formula	symmetry	functional	B0 [GPa]
WNb₂Si₆	C222	PET-OMat-S (machine-learned potential)	187
Sc4YAl3N8	R3m	PBEsol	217